First-principles data

formula & symmetry & case & functional & remark & result \\
\hline
OH-modified Si(111) with one Si–OH bond at every surface Si atom & - & loss peak (mostly the O-H stretch of OH bonded to Si) in the infrared difference spectrum (after less before, reacting groups only, field normal to the surface, 20 cm-1 line width) of the step O-H* + SiMe3(NMe2) → O-SiMe3* + HNMe2, 1.2 nm² surface cell & r²SCAN+rVV10 & an idealized termination; the product may have lower forms & harmonic normal-mode frequency 3773 cm-1 \\
Co & P6_3/mmc, no. 194 & C diffusing interstitially, ferromagnetic, at the highest saddle point for migration in the (001) plane, C coordinated by 6 Co & RPBE & - & energy ħω of the lower of the two C modes transverse to the diffusion path (frozen lattice) 34 meV; ħω of C (stiffer of two modes perpendicular to the path, fixed host) 119 meV \\
zinc-blende SiGe & F-43m & Pd on Si's site, an ordered alloy, charge -1, spin 1/2, about C1 symmetry, nucleus: Si with 4 Ge at 2.39 to 2.41 Å, 3.91 Å from the atom with the most spin & DD-PBE0 on HSE06 geometries & not the lowest state that a search found; the ground state is unsure; sensitive to the k-mesh; rough, as it's sensitive to the k-mesh; the isotropic part lacks core polarization & isotropic part of the ²⁹Si hyperfine tensor -24.4 MHz; anisotropic ²⁹Si hyperfine constant b (A∥ = a + 2b) -3.01 MHz \\
gas-phase dissociation Ti(NHMe)(NMe2)3⁺ → Ti(NMe2)3⁺ + NHMe & - & - & ωB97M-V//ωB97X-D3(BJ) & not checked against measurements & dissociation energy at 0 K 2.39 eV \\
amorphous In-Ga-Zn oxide (In:Ga:Zn = 2:1:2) & - & O atom (bonded to 1 In, 2 Ga and 1 Zn; 3.78 Å from the defect) at an O vacancy (charge +2; the missing O was bonded to 2 In, 1 Ga and 1 Zn; nearest metals Ga at 2.1 Å, Zn at 2.4 Å, In at 2.4 Å, In at 2.7 Å and Ga at 3.0 Å) & r2SCAN & not checked against measurements; a learned potential made the glass; includes a lasting rearrangement of the glass; without the cell's charged background, about 0.2 eV higher per unit of positive charge; with the core hole its sign may differ & initial-state chemical shift of the O 1s binding energy from its mean in the defect-free film 0.47 eV; initial-state O 1s core-level shift (CLS) from the same atom's binding energy in the pristine structure 0.28 eV \\
interstitial C near the interface of SiO2 on the polar faces of 4H-SiC (model 3) & - & 0.6 Å into the amorphous SiO2 from interface 2, the C face, (000-1), of 4H-SiC against SiO2, bonded to 1 C + 1 O at charge +2, bonded to 1 C + 1 H + 1 O + 1 Si at charge -2 & HSE06 & one site in one model; a metastable level; includes a wider rearrangement of the stack; this method missed its lab check; includes rebonding & vertical +2 → +1 trap level referenced to the VBM of 4H-SiC 2.76 eV; relaxation energy after the vertical transition from charge +2 to +1 1.79 eV; mass-weighted atomic displacement on charge capture or emission, ΔQ (+2/+1) 5.3 amu^½ Å \\
Au & Fm-3m, no. 225 & vacancy-mediated migration of Fe, on the Au sublattice, in a pair with one Au vacancy & r2SCAN & not checked against measurements & barrier to long-range 3D migration 0.65 eV; energy of the highest solute–vacancy exchange transition state above the lowest-energy solute–vacancy pair 0.65 eV; solute–vacancy binding enthalpy at 0 K (positive when the pair is bound) 0.02 eV \\
bare Ta(110) & - & C atom (in CH3Ga; bonded to 3 H and Ga) of reacted GaMe3 (split into CH3Ga (on Ta) and 2 × CH3 (on Ta)), coverage 0.81 per nm² & r²SCAN on r²SCAN+rVV10 geometries & other products may be lower; a charge-transfer final state, so the main line may lie higher & QTAIM charge of C in the presence of the core hole, including the hole's charge -1.22 e; extra electrons in the adsorbate's Bader volumes with the core hole relative to the ground state (overestimate of charge transfer) 0.82 \\
Si diffusion along the Σ3 (111)[1-10] symmetric tilt grain boundary in bcc W & - & - & r2SCAN & this method missed its lab check & activation energy Q for diffusion parallel to [1-10], incl. any defect formation 2.43 eV; activation energy Q for diffusion parallel to [11-2], incl. any defect formation 2.43 eV; activation energy in the easiest direction minus the bulk value -2.83 eV; activation energy of the triple product sδD_gb minus that of bulk diffusion (easiest direction) -4.47 eV \\
polar orthorhombic (Pca21) HfO2 with Tb on 12.5% of the cation sites and compensating vacancies on 3.12% of the O sites & - & stress-free, one quasi-random Hf28Tb4O62 cell, lowest unconstrained path found for polarization reversal in 32 formula units & r²SCAN+rVV10 & 4f levels left out & V‡ per cation site 33.96 Å^3; theoretical bandgap (at the transition state) 4.45 eV \\
As1 Ge1 Se1 & Pnna, no. 52 & B interstitial (B_{i}) & DD-RSH-CAM & a lower state may be missing; a charge may not be stable; this method missed its lab check & (-/0) thermodynamic transition level above the valence band edge 1.50 eV; (-/0) thermodynamic transition level below the conduction band edge 0.96 eV \\
substitutional Be on the Mo site in amorphous Mo2C & - & arithmetic mean over sites & PBEsol on r²SCAN geometries & not checked against measurements; a learned potential made the glass & substitutional defect formation energy (bulk Be and bulk Mo reservoirs) 0.33 eV \\
bare Ti(0001) & - & ordered monolayer of the carboxylic acid C11H5F17O2 (R-COOH → RCOO* + ½ H2, R = 1H,1H,2H,2H-perfluorodecyl), 3.37 molecules per nm², 1 per cell & optB88-vdW on rev-vdW-DF2 geometries & not checked against measurements; r2SCAN+rVV10's magnetism here may be an artefact; noisy by about 0.05 eV & φ (uncoated substrate) 4.58 eV \\
gas-phase addition of N2H4 to WOF4 to form W(NH2NH)(OH)F4 & - & - & PW6B95-D3(BJ)//ωB97X-D3(BJ) & not checked against measurements & enthalpy change of the reaction at 298 K -36.9 kJ/mol \\
beta-Ga2O3 & C2/m & Ge on Ga's site next to Ti on Ga's site, charge +1, spin 1/2, on the Ga site with 4 O at a mean 1.84 Å and the Ga site with 6 O at a mean 2.00 Å, about C1 symmetry, nucleus: Ga with 4 O at 1.83 to 1.87 Å, 3.45 Å from the atom with the most spin & DD-PBE0 on HSE06 geometries & rough, as it's sensitive to the k-mesh; the isotropic part lacks core polarization & isotropic hyperfine parameter a(⁶⁹Ga) 14.8 MHz; b(⁶⁹Ga) (axial hf term, A∥ = a + 2b) 0.74 MHz \\
wurtzite BeO & - & Ce substituting for Be (CeBe), under the most favourable growth conditions for the dopant, Δμ_Ce = -0.45 eV and Δμ_Be = -0.13 eV relative to the elemental phases & r²SCAN with HSE06 band edges & not checked against measurements & defect formation energy ΔHD,q (q = +1, EF = EV) 1.19 eV; defect formation energy ΔHD,q (q = 0, EF = EV) 8.52 eV; defect formation energy ΔHD,q (q = -1, EF = EV) 17.01 eV; defect formation energy ΔHD,q (q = -2, EF = EV) 25.85 eV; defect formation energy ΔHD,q (q = -3, EF = EV) 34.86 eV; defect formation energy E^f for a mid-gap Fermi level 5.97 eV \\
Hf2Si2O5N2 in the amorphous state & - & one H2O molecule, at one cell's bottleneck, in a ring of 2 Hf, 4 Si, 1 N and 5 O atoms, centred 1.72 Å from the nearest atom of the undisturbed glass, closest contact H to O 1.38 Å, at the transition state & r²SCAN+rVV10 & a learned potential made the glass; for the intact gas, which may also react with the glass & net Bader charge on the molecule -0.01 e; maximum intramolecular bond length d_max 0.988 Å; maximum atomic displacement of the glass 0.62 Å; energy cost of deforming the glass 1.58 eV \\
hydroxylated (1-102)-oriented α-Al2O3 slab with 4.1 singly coordinated and 4.1 bridging OH groups per nm² & - & Cl atom (in ClH2Si; bonded to Si) of reacted SiH2Cl2 (split into ClH2Si (on O) and Cl (on Al)), at a coverage of 0.82/nm² & HSE06 ΔSCF on r²SCAN+rVV10 geometries & its lab check passed, but had no case like this; other products may be lower & Cl 2p3/2 core ionization energy (relative to the vacuum level of the surface with no adsorbate, calibrated using one experimental peak) 205.96 eV \\
amorphous indium gallium zinc oxide with an atomic ratio of In:Ga:Zn = 3:1:1 & - & In atom (bonded to 5 O; to 6 O without the defect; 2.45 Å from the defect) at an O vacancy (charge +2; the missing O was bonded to 4 In; nearest metals In at 2.2 Å, In at 2.4 Å, In at 2.5 Å, In at 2.8 Å and Zn at 3.3 Å) & LAK on r²SCAN geometries & such values missed their lab check, which had only other elements; a learned potential made the glass; includes a lasting rearrangement of the glass & C_Q(¹¹⁵In) -224 MHz \\
SiH2Cl adsorbate on RhSi(011) in the MnP structure type (axis setting b < a < c), Si-terminated and precovered with 8.8 Cl atoms per nm² & - & supercell area of 1.58 nm² & rev-vdW-DF2 & the layer rearranges into a higher form than its reference, and a lower one may exist; an adsorbed state may be short-lived & shortest Si-Rh distance (adsorbate Si, surface Rh) 2.32 Å; shortest H-Rh distance (adsorbate H, surface Rh) 1.84 Å; shortest Cl-Si distance (adsorbate Cl, surface Si) 2.28 Å; d_max(Si-H) within the adsorbate 1.60 Å; Si–Cl bond length in the adsorbate 2.31 Å \\
the aqueous cleavage of the Si-N bond of Si(NHSiH3)F2-NHSiH3 (a cluster model of silicon nitride) by water (helped by NH3) & - & 3 further explicit waters, etchant at 1 mol/L, associative path & PBE0-D3(BJ)/SMD//B3LYP-D4 & this method missed its lab check; the change with temperature is unreliable; ωB97M-V's Si-N barriers are far below those from measured etch rates & per-bond log10 TST rate (rate in s⁻¹) for 1 M etchant at T = 80 °C 5.1 \\
bare Ni(111) & - & Cl atom (in Cl4Mo; bonded to Mo, and to 2 Ni of the surface; one of 2 alike) of the adsorbed product of the step MoCl5 → MoCl4* + Cl*, coverage 1.20 per nm² & RPBE ΔSCF on r²SCAN+rVV10 geometries & not checked against measurements; the product may have lower forms & Cl 2p3/2 binding energy shift relative to Cl bonded to H in gas-phase HCl (work function of the adsorbate-free surface added) -3.93 eV \\
near-interface O interstitial in Al2O3/Si(001) & - & 0.5 Å into the amorphous Al2O3 from interface 2, the lower (001) face of Si against Al2O3, bonded to 2 Si at charge 0, bonded to 3 Al at charge -2, Fermi level at the VBM of Si, against O2 molecules & r2SCAN & one site in one model; includes a wider rearrangement of the stack; the defect moves or rebonds away from this site; not converged with the cell's size; its depth differs with its charge; not checked against measurements & defect formation energy in charge state -2 -1.76 eV \\
MgO & Fm-3m & Ga on Mg's site next to Li on Mg's site, charge +1, spin 1/2, about Cs symmetry & DD-PBE0 on HSE06 geometries & HSE06, which gave the structure, may spread the hole too far & combined contribution of all gallium atoms to the net spin magnetisation 0.00 electrons; combined contribution of all lithium atoms to the net spin magnetisation 0.00 electrons; combined contribution of all magnesium atoms to the net spin magnetisation -0.02 electrons; combined contribution of all oxygen atoms to the net spin magnetisation 1.02 electrons \\
interstitial metal atom, W, in organosilicate low-k dielectric (SiCOH) with [CH3]/[Si] = 2/3 & - & q = 0, cell-to-cell mean & r2SCAN & the glass is a bond-switching model; an electronic state is unsure; a saddle is unconfirmed; charge or spin leaves the guest in some cells & Bader charge on the tungsten (W) atom at the migration transition state 1.31 e; total spin moment at the transition state (TS) of the hop 1.5 μ_B; first-neighbor distance of W at the saddle point for migration 1.69 Å; strain energy of the amorphous host at the migration saddle point 12.88 eV \\
SiGe:V (F-43m, N_V = 7.3×10²⁰ cm⁻³, 3.12% of Ge sites) & - & long-range-ordered alloy, regularly spaced neutral dopants, constrained to the pristine r2SCAN cell, no SO coupling & LAK on r²SCAN geometries & not checked against measurements & εv − εF 0.184 eV; energy difference between the conduction band edge and the Fermi level (Ec − EF) 1.402 eV \\
gas-phase dissociative electron attachment e⁻ + SbMe2(OiPr) → SbMe2 + OiPr⁻ & - & - & r²SCAN-D4//ωB97X-D3(BJ) & not checked against measurements & thermodynamic energy threshold E_thr at 0 K 1.18 eV \\
t-Hf0.5Zr0.5O2 (101) slab in vacuum (P42/nmc, 5 cation layers) & - & Miller indices referred to a 3.6 × 3.6 × 5.2 Å cell, alternating Hf and Zr planes, 2 H2O adsorbed per 45 Å² cell on each surface & PBEsol on r²SCAN+rVV10 geometries & the same calculation in r2SCAN+rVV10 missed its lab check; the bare film is only metastable; it may have no barrier to the lower form; only metastable & total-energy change on adsorption per H2O added to the pristine slab (negative if stabilizing) -1.322 eV \\
Si dangling bond with mixed Ge/O/Si backbonding near the interface of a HfO2/SiO2 stack on Si0.5Ge0.5(001) pseudomorphic to Si & - & 0.7 Å into the Si0.5Ge0.5 from interface 1, the upper (001) face of Si0.5Ge0.5 against SiO2, total charge 0, reaction: among the atoms of Si• + H2S, a step that breaks Ge-Si, Hf-S and S-H and forms Si-H and Si-S & HSE06 & one path at one site in one model; not checked against measurements & energy change from the isolated neutral dangling bond and gaseous H2S to the initial state -0.74 eV; formation energy of the final state from the neutral dangling bond and gas-phase H2S -0.62 eV \\
Cr at the Σ3 (112)[1-10] symmetric tilt grain boundary in fcc Cu & - & one solute atom per 0.63 nm² & PBEsol & only its sign in r2SCAN was checked against measurements & change in ideal work of separation per segregant atom, Rice-Wang thermodynamic model, segregant remaining at its as-fractured site (negative if embrittling) 0.15 eV \\
encounter complex for gas-phase conversion of PtF6 and SiH2Cl2 into PtHF5 and SiHCl2F by ligand exchange & - & triplet state & PBE0-D3(BJ)//ωB97X-D3(BJ) & not checked against measurements; strong spin-orbit coupling is left out & ΔH_298 with respect to the isolated reactants -11.8 kJ/mol \\
ferroelectric orthorhombic (Pca2_1) Hf0.5Zr0.5O2(001) sandwiched between short-circuited Si-terminated CoSi2(001) electrodes & - & 8 cation planes thick, ordered alloy, fluorite-type CoSi2 strained to fit the film, abrupt single-domain model, polarization counted from cubic fluorite, with 1/2 O removed and 1/2 F added for each outermost cation at its top interface, polarized toward the top interface & r²SCAN+rVV10 & not checked against measurements; the electrode is strained by up to 5.1% & mid-film out-of-plane polarization as a fraction of the bulk value 105 % \\